Computed values

According to rev-vdW-DF2//r²SCAN+rVV10, the reaction HCl(g) → HCl(surface, split or whole) on Si(111) terminated with 1 ML H (one per top Si atom) and loaded with 3.5 HCl/nm² (1.15 nm² supercell) (remark: r2SCAN+rVV10 missed its lab check on metals; a rebuilt layer, which a real surface needn't reach) has a mean reaction energy (from zero up to this coverage) of -0.65 eV and a mean reaction energy (from 2.6 per nm² up to this coverage) of -0.95 eV.